4H-SiC, P(Si)–F(i) complex, 4H polytype, charge +1, spin 1/2, on the quasi-cubic site of Si, about C1 symmetry, nucleus: Si with 4 C at 1.87 to 1.89 Å, 4.39 Å from the atom with the most spin
functional: r²SCAN on HSE06 geometries
remark: this charge is never the stable one; the isotropic part lacks core polarization
isotropic HFCC of ²⁹Si: -18.0 MHz
²⁹Si dipolar hyperfine coupling T (A∥ = a_iso + 2T): -2.91 MHz

low quartz (SiO2), N(O)–S(O) complex, charge 0, spin 1/2, about C1 symmetry, nucleus: Si with 3 O at 1.60 to 1.61 Å and 1 S at 2.09 Å, 4.33 Å from the atom with the most spin
functional: r²SCAN on HSE06 geometries
remark: the isotropic part lacks core polarization
isotropic HFCC of ²⁹Si: -2.29 MHz
²⁹Si dipolar hyperfine coupling T (A∥ = a_iso + 2T): -1.32 MHz

hexagonal La2O3 (P-3m1), Si on La's site next to a vacancy of La, charge -1, spin 1/2, about C1 symmetry, nucleus: Si with 4 O at 1.63 to 1.68 Å and 1 La at 3.25 Å, part of the defect, 3.85 Å from the atom with the most spin
functional: HSE06
remark: this charge is never the stable one; the isotropic part lacks core polarization
isotropic HFCC of ²⁹Si: 0.23 MHz
²⁹Si dipolar hyperfine coupling T (A∥ = a_iso + 2T): -0.24 MHz

Si, S(Si) center, charge +1, spin 1/2, about Td symmetry, nucleus: Si with 4 Si at 2.35 to 2.36 Å, 4.5 Å from the atom with the most spin, mean of 6 alike
functional: r²SCAN on HSE06 geometries
remark: the isotropic part lacks core polarization
isotropic HFCC of ²⁹Si: -3.33 MHz
²⁹Si dipolar hyperfine coupling T (A∥ = a_iso + 2T): 0.10 MHz

β-Si3N4, C(Si)–Ge(Si) complex, charge -1, spin 1/2, about C1 symmetry, nucleus: Si with 4 N at 1.72 to 1.74 Å, 2.49 Å from the atom with the most spin
functional: PBEsol on HSE06 geometries
remark: the isotropic part lacks core polarization
isotropic HFCC of ²⁹Si: -61.5 MHz
²⁹Si dipolar hyperfine coupling T (A∥ = a_iso + 2T): -3.22 MHz

sinoite (Si2N2O), Al(Si)–B(Si) complex, charge +1, spin 3/2, about C1 symmetry, nucleus: Si with 1 O at 1.60 Å and 3 N at 1.70 to 1.77 Å, 3.45 Å from the atom with the most spin
functional: DD-PBE0 on HSE06 geometries
remark: the isotropic part lacks core polarization
isotropic HFCC of ²⁹Si: 9.45 MHz
²⁹Si dipolar hyperfine coupling T (A∥ = a_iso + 2T): 0.20 MHz

zinc-blende SiGe, W(i) center, an ordered alloy, charge +1, spin 1/2, about C3v symmetry, nucleus: Si with 4 Ge at 2.40 to 2.43 Å and 1 W at 2.52 Å, 2.52 Å from the atom with the most spin
functional: DD-PBE0 on HSE06 geometries
remark: sensitive to the k-mesh; rough, as it's sensitive to the k-mesh; the isotropic part lacks core polarization
isotropic HFCC of ²⁹Si: 27.4 MHz
²⁹Si dipolar hyperfine coupling T (A∥ = a_iso + 2T): -0.60 MHz

h-BN, Si(B)–Si(B) complex, at the measured lattice, charge +1, spin 1/2, about C1 symmetry, nucleus: Si with 3 N at 1.69 to 1.71 Å, part of the defect and with the most spin
functional: DD-PBE0 on HSE06 geometries
remark: the isotropic part lacks core polarization
isotropic HFCC of ²⁹Si: -872 MHz
²⁹Si dipolar hyperfine coupling T (A∥ = a_iso + 2T): -62.0 MHz